Calculated properties

hydrogenated amorphous silicon, with 10% H (modelled as H12Si108), reaction Si-H + NH3 → Si-NH2 + H2 of one molecule with one Si-H bond, at one 1.51 Å bond picked for a low product, with the attacked Si bonded to 1 H and 3 Si, and the leaving H to 1 Si, at the transition state | r2SCAN+rVV10 (remark: a learned potential made the glass; the highest of 2 saddles) | QTAIM charge of the attacked Si center 0.31 e | partial charge (Bader) on the leaving H -0.43 e | AIM charge on the nitrogen atom from the reactant molecule -1.48 e | Bader effective charge of the H atom that undergoes transfer 0.35 e